{"formula": "Si0.5Ge0.5(100)-(2×1), with one H on each dimer atom, then modified (H replaced by Cl: 6.5 per nm²)", "case": "recoil ejection of Cl from the surface, outermost Cl atom with 1 Cl-Ge bond to the surface, recoil along the outward surface normal, 1.22 nm² cell, 0 K", "xc": "r2SCAN", "remark": "Bader's method divides the host's own bonds unreliably", "mean Bader charge of the Ge bonded to it (before the kick) [e]": 0.40}